DFT results

HISS predicts that a neutral Ba-on-La antisite in BaLa2RuO6 in R-3 (40-atom host supercell) (remark: doubtful) has a theoretical widest gap near the Fermi level of 2.299 eV.
PET-OMat-S (machine-learned potential) gives Si substituting for Ga in Zr2Pt2GaAl in P-6m2 (1 in 6) a substitution energy of -0.05 eV.
PBEsol predicts that IrGe(100) surface in Pnma (5.6 Å thick film) (remark: doubtful) has a density of states within about 0.2 eV of the Fermi level of 0.772 states/eV per atom.
HSE12s predicts that a neutral La vacancy defect in La2Ir4RhGe3 in P-4m2 (30-atom host supercell) has a density of states within about 0.4 eV of the Fermi level of 0.427 states/eV per atom.